Calculated properties

DFT (r2SCAN) run on Bi₆PoO₁₂ (space group R3̄) finished: bulk modulus = 68 GPa